First-principles data

W(NtBu)2(NMe2)2 adsorbed on Ru(0001), with a quarter layer of O in hcp hollows (2×2), undissociated, 0.57 molecules/nm² by rev-vdW-DF2 => closest bonding distance of adsorbate W to surface Ru 2.67 Å